Calculated properties

1. OH-terminated α-cristobalite SiO2(101) bearing 4.9 single Si–OH groups per square nanometer, C atom (in a molecule with no bond to the surface; bonded to H, C and 2 Co) of intact adsorbed dicobalt hexacarbonyl tert-butylacetylene, adsorbed at an areal density of 0.61/nm²: r²SCAN ΔSCF on r²SCAN+rVV10 geometries (remark: not checked against measurements) core-level C 1s binding-energy shift (relative to C bonded to H, C and 2 Co in gaseous CCTBA) -0.49 eV, initial-state part of the C 1s shift (relative to C bonded to H, C and 2 Co in gaseous CCTBA) 0.09 eV, final-state (screening) part of the C 1s shift (relative to C bonded to H, C and 2 Co in gaseous CCTBA) -0.58 eV
2. chlorinated rutile TiO2(110), with 2.6 terminal Cl and 2.6 bridging Cl per nm², C atom (bonded to 3 H and O) of intact adsorbed MeOH, adsorbed at an areal density of 0.87/nm²: HSE06 ΔSCF on r²SCAN+rVV10 geometries (remark: not checked against measurements) C 1s binding energy shift relative to C bonded to 3 H and O in gas-phase methanol 0.17 eV
3. adsorbate-free β-Si3N4(0001), C atom (bonded to H and 2 C, and to N of the surface) of intact adsorbed Ru(EtCp)2, adsorbed at an areal density of 0.67/nm²: PBEsol ΔSCF on r²SCAN+rVV10 geometries (remark: not checked against measurements; the surface is metastable, as it has a lower form; partly dissociated, with a bond stretched by over 18%) core-level C 1s binding-energy shift (relative to C bonded to H, 2 C and Ru in gaseous Ru(EtCp)2, 1.43, 1.43 and 2.18 Å from its heavy neighbours) 1.32 eV
4. hydroxylated monoclinic ZrO2(001), with 7.5 bridging OH per nm², C atom (in C9H17N2Zr; bonded to 3 H and N; C-N 1.47 Å; one of 2 alike) of the adsorbed product of the step O-H* + ZrCp(NMe2)3 → O-Zr(C5H5)(NMe2)2* + HNMe2, coverage 0.93 per nm²: r²SCAN ΔSCF on r²SCAN+rVV10 geometries (remark: not checked against measurements; the product may have lower forms) C 1s binding energy shift with respect to C bound to 3 H and one N in gas-phase CpZr(NMe2)3 -0.42 eV, initial-state part of the C 1s shift (relative to C bonded to 3 H and N in gaseous ZrCp(NMe2)3) 0.68 eV, final-state C 1s core-level shift contribution relative to the C bonded to 3 H and N in free ZrCp(NMe2)3 molecules -1.10 eV
5. OH-terminated amorphous Al2O3 (7.2 OH nm⁻²), C atom (in a molecule with no bond to the surface; bonded to O and Ru; one of 3 alike) of intact adsorbed tricarbonyl(2,3-dimethylbutadiene)ruthenium, adsorbed at an areal density of 0.90/nm²: HSE06 ΔSCF on r²SCAN+rVV10 geometries (remark: not checked against measurements; one small patch, and a learned potential made the glass; the surface is metastable, as it has a lower form) core-level C 1s binding-energy shift (relative to C bonded to O and Ru in gaseous Ru(dmbd)(CO)3) -0.14 eV
6. fluorinated wurtzite ZnO(10-10), with 11.9 F per nm², C atom (bonded to H and 2 C; one of 5 alike) of intact adsorbed aniline, coverage 0.75 per nm²: PBEsol ΔSCF on r²SCAN+rVV10 geometries (remark: not checked against measurements; the surface is metastable, as it has a lower form; a bond of the surface opens) core-electron binding-energy shift of C 1s relative to C bonded to H and 2 C in aniline vapour, averaged over 5 such atoms 0.75 eV
7. bare (-111) surface of monoclinic HfO2, C atom (bonded to 3 H and N; one of 4 alike) of intact adsorbed SiMe2(NMe2)2, adsorbed at an areal density of 0.76/nm²: PBEsol ΔSCF on r²SCAN+rVV10 geometries (remark: not checked against measurements; at best metastable, as a reacted form is lower) C 1s BE shift referenced to C attached to 3 H and one N in BDMADMS vapor 0.00 eV
8. clean Ru(0001) surface, C atom (in C7H9Ru; bonded to 3 C and Ru) of the adsorbed product of the step Ru(EtCp)2 → Ru(EtCp)* + EtCp*, adsorbed at an areal density of 0.99/nm²: RPBE ΔSCF on r²SCAN+rVV10 geometries (remark: not checked against measurements; the product may have lower forms) core-level C 1s binding-energy shift (relative to C bonded to 3 C and Ru in gaseous Ru(EtCp)2, after adding the adsorbate-free surface's work function) -0.48 eV
9. nitrided 4H-SiC/SiO2 stack with (0001) and (000-1) interfaces, C atom (bonded to 1 H at 1.11 Å and 3 Si at 1.86 to 1.90 Å; bonded to the added H; 1.1 Å into the 4H-SiC from the interface at the C face (000-1) of 4H-SiC) at interstitial H (charge 0; spin moment 1 μB; 2.1 Å into the 4H-SiC from the interface at the C face (000-1) of 4H-SiC) in a stack: r²SCAN ΔSCF on HSE06 geometries (remark: atoms' shifts narrowly missed their lab check; one small model of the interface; the mean of any spin-split line) C 1s BE shift vs. the same atom without the defect -2.02 eV